Calculated properties

We ran r2SCAN+rVV10 on monoclinic potassium europium vanadium selenide KEuVSe$_{4}$ in P2$_{1}$/m and found that its magnetization is 0.41 T.
We ran r2SCAN on Gd2CCl in R-3m and found that its magnetization is 2.10 T and its spin polarisation at the Fermi level is -15 %.
We ran r2SCAN on tetragonal Hf$_{4}$CoCu intermetallic in P4/mmm and found that its magnetization is 0.13 T and its spin polarisation at the Fermi level is -26 %.
When monoclinic MgCo$_{2}$(PO$_{4}$)$_{2}$ in C2/c is calculated with r2SCAN+U, the magnetization is 0.24 T.
We ran r2SCAN+U+rVV10 on CsSrCrCl6 in P312 and found that its magnetization is 0.11 T.
When orthorhombic Ti$_{3}$Ta$_{3}$Sn$_{2}$ intermetallic in Pmm2 is calculated with r2SCAN, the magnetization is 0.29 T and the spin polarisation at the Fermi level is 7 %.
We ran r2SCAN on hexagonal Mn$_{3}$Ir intermetallic in P6$_{3}$/mmc and found that its magnetization is 0.83 T and its spin polarisation at the Fermi level is -33 %.
When orthorhombic W$_{5}$Mo$_{6}$Cr intermetallic in Immm is calculated with r2SCAN, the magnetization is 0.017 T and the spin polarisation at the Fermi level is -2 %.